Calculated properties

| crystal | symmetry | case | functional | remark | surface energy [J/m2] |
|---|---|---|---|---|---|
| Ag2BaGeS4(001) surface | I222 | 8.0 Å slab | DFT (LDA) | doubtful: it includes the strain energy of another functional's geometry | 0.43 |
| Ni2LiSi(110) surface | Fm-3m | 5.8 Å slab | PET-MAD-S 1.6 (machine-learned potential) | - | 1.45 |